Computed values

BaIrGa2 (P63/mmc), zinc substituting for gallium, substituted fraction x = 1/16; PBEsol; substitutional energy 0.60 eV
CdZnO2 (Cm), gallium substituting for cadmium (site 4 of 4), substituted fraction x = 1/8; SG4; substitutional energy -2.02 eV